CuI, I_Cu (q = 0) center in a sheet, 36 atoms per supercell | HSE06 hybrid DFT (remark: doubtful: a label or description may not fit the structure that was computed) | ionization potential: 5.65 eV
tetragonal Ti5Te4 (I4/m), Hf_Ti center (7-fold site), 1-in-15 replacement | DFT (PBEsol) | density of states within about 0.4 eV of the Fermi level: 0.814 states/eV per atom
HfSe3 (P21/m), sheet, 3 layers | HSE06+D3 | mean distance to the nearest neighbour: 2.520 Å | height between the outermost atoms: 25.23 Å | mean spacing of the layers: 9.544 Å
monoclinic BiIn3Te6 (P21/m), 2D sheet, 2 layers thick | r²SCAN+D3(BJ) | electron affinity: 4.39 eV
orthorhombic Mg5PbNb2Ir8 (Cmmm), middle dopant–dopant configuration | r²SCAN+SOC (remark: doubtful: the average over energy may be far from the value at the Fermi level itself, and can even change the other way) | density of states within about 0.4 eV of the Fermi level: 0.346 states/eV per atom
orthorhombic NbRu2NiAl2 (Amm2) | r2SCAN meta-GGA | density of states within about 0.2 eV of the Fermi level: 0.601 states/eV per atom
triclinic BaAg2GeSSe3 (P1), V_Ag (q = 0) center (site 1 of 2), relative to the pure elements, supercell of 32 atoms | mBEEF (remark: doubtful: it includes the strain energy of another functional's geometry) | formation energy: 0.28 eV
hexagonal Pt3Pd(10-10) surface (P63/mmc), film thickness 9.4 Å | r²SCAN+D3(BJ)-ATM (remark: doubtful) | density of states within about 0.2 eV of the Fermi level: 1.103 states/eV per atom